Computed values

When a two-dimensional structure of monoclinic ordered MoSe1.5Te0.5 in C2/m (1 monolayer) is calculated with vdW-DF-cx (remark: doubtful), the EA is 4.11 eV.

When the (11-20) surface of CsBr3 in R-3m (9.6 Å film) is calculated with PBEsol, the EA is 4.31 eV.

When the monoclinic YHOSe(010) surface in P2_1/m (d_slab = 5.9 Å) is calculated with HISS, the calculated direct band gap is 3.832 eV.

We ran OFR2 on the tetragonal Ga2GeSe(110) surface in I-42d (d_slab = 10.1 Å) (remark: doubtful: it includes the strain energy of another functional's geometry) and found that its surface energy σ is 0.65 J/m^2.

We ran PBEsol on monoclinic Pt4NiCu5 in C2/m (remark: without LO-TO splitting) and found that its ω_max(Γ) is 244 cm⁻¹.

When the rhombohedral MgTi3O6(11-20) surface in R-3 (d_slab = 7.7 Å) is calculated with HISS, the EA is 3.76 eV.

When Ru at the Fe position (Ru_{Fe}) (14-fold site) in hexagonal ZrFe3Ge2 in P6_3/mmc (1/18 substitution) is calculated with r2SCAN, the energy of substitution is 0.45 eV.

When orthorhombic La3AlGa3 in Imm2 is calculated with PET-MAD-S 1.6 (machine-learned potential), the formation energy from the elements is -0.68 eV per atom.

We ran r2SCAN+D3(BJ)-ATM on Be substituting for Cu (5-fold site) in alpha-Cu3V2O8 in P-1 (1 in 6) and found that its total spin moment per cell is 5 μ_B and its maximum local spin moment is 0.706 μ_B.

When a neutral missing Sn atom (v_{Sn}) in hexagonal Rh6In3B2Sn2 in P-62m (26-atom supercell, elemental reference states) is calculated with optB88-vdW (remark: doubtful: it includes the strain energy of another functional's geometry), the defect formation enthalpy ΔHf is 2.88 eV.

We ran r2SCAN on Te at the S position (Te_{S}) (site 5 of 5) in trigonal ordered Mg0.125Zn0.875S0.625Se0.375 in P3m1 (1/15 substitution) and found that its energy of substitution is 1.12 eV.

When Nb at the Sn position (Nb_{Sn}) in Ruddlesden–Popper Ba3Sn2O7 (1/4 substitution) is calculated with HSE06 (remark: doubtful: it includes the strain energy of another functional's geometry), the energy of substitution is -2.82 eV.

When Ti2IrO5 in C2/m is calculated with r2SCAN, the calculated electronic band gap is 0.00 eV.

We ran HSE06 on monoclinic Cu11Ga3 in Pm and found that its density of states within about 0.4 eV of the Fermi energy is 0.234 states/eV per atom.

When a neutral Sc-on-Al antisite in Sc3RuAl2 in P4/mmm (24-atom cell) is calculated with r2SCAN (remark: doubtful: the result may have an error that comes from the set-up or the analysis), the mean radial displacement of the defect's first coordination shell (positive outward) is 0.021 Å.

We ran PET-OMat-S (machine-learned potential) on Cl at the Te position (Cl_{Te}) (site 6 of 8) in monoclinic ordered Cd0.375Zn0.625Te in Cm (1/24 substitution) and found that its energy of substitution is -0.44 eV.

When a neutral Zr-on-Sc antisite (Zr_{Sc}) (5-fold site) in tetragonal Sc3ZrSb2 in P-4m2 (supercell size: 24 atoms) is calculated with vdW-DF3-opt2, the density of states within about 0.4 eV of the Fermi energy is 0.884 states/eV per atom.

We ran r2SCAN+D4 on the tetragonal CuIn2AsSe2(100) surface in I-4m2 (d_slab = 8.4 Å) and found that its surface energy σ is 0.58 J/m^2.

When monoclinic MgCd5Te6 in P2 is calculated with r2SCAN+SOC, the calculated largest gap near EF is 1.188 eV and the calculated highest occupied to lowest unoccupied eigenvalue gap is 1.188 eV.

When Ca4Sb2N in I4/mmm is calculated with PET-OMAD-S (machine-learned potential) (remark: without LO-TO splitting), the ω_max(Γ) is 374 cm⁻¹.

We ran r2SCAN on the orthorhombic Mg2ZnS2Se(100) surface in Cmc2_1 (d_slab = 11.9 Å) and found that its surface energy σ is 0.63 J/m^2.

We ran r2SCAN on Ta at the Y position (Ta_{Y}) (20-fold site) in monoclinic YCuAl2 in C2/m (1/9 substitution) and found that its cell length a is 9.394 Å, its unit-cell parameter b is 5.423 Å, its c lattice constant is 8.844 Å, its average distance from the dopant site to its 20 nearest neighbors is 3.228 Å and its relative change in volume per atom is -1.920 %.

When a two-dimensional structure of monoclinic ordered BiSbS1.5Te1.5 in P2/m (3-layer stack) is calculated with LDA, the ionization potential (IP) is 5.12 eV.

When Cu2HgSnS3Te in Cm is calculated with HSE06, the density of states within about 0.4 eV of the Fermi energy is 0.016 states/eV per atom.